## KSr₂I₄Br (space group I4/mcm), gap: HSE06
the Bethe-Salpeter equation (on r²SCAN's bands) results
lowest singlet exciton binding energy from the Bethe–Salpeter equation: 0.644 eV
energy separation from S1 to the first bright excitonic state: 0.000 meV
first bright exciton's total oscillator strength: 0.36 per nm³
oscillator strength f of the lowest-energy bright exciton, maximized over light polarization: 0.5 per nm³
singlet–triplet exchange splitting of the lowest exciton: 97.1 meV

## ordered Mg₀.₅Zn₀.₅Be₂N₂ (space group R3m)
an optimally tuned hybrid with spin-orbit coupling results
theoretical band gap Eg: 3.9 eV

## scheelite-type ThGeO₄
HSE06 results
theoretical min. direct gap: 6.12 eV

## K3NaPt2As4 (space group Pmmn)
r²SCAN+rVV10 results
magnetic moment: 0.0 μB per atom

## TiS₂ (space group Pa3̄)
PBE results
E_f: -1.0 eV atom⁻¹
experimental value: TiS2 (A (low-temperature solid), P-3m1): formation enthalpy = -407.1 kJ/mol (298 K)

## ScAlO₃ (space group R3c)
r²SCAN results
theoretical band gap Eg: 5.3 eV

## CaRh₃B₂ (space group P6/mmm)
PBE results
magnetic moment: 0.0 μB per atom

## Rb₃NaTe (space group Pm3̄m)
PBE results
mass density: 1.90 g/cc
cohesive energy: 1.66 eV atom⁻¹